Calculated properties

tetragonal Co₂I₃Cl (#142) / r²SCAN+rVV10 / mass density: 4.28 g/cm³ / E_hull (compound itself excluded from the hull): 39 meV atom⁻¹ / cohesive energy E_c: 3.03 eV/atom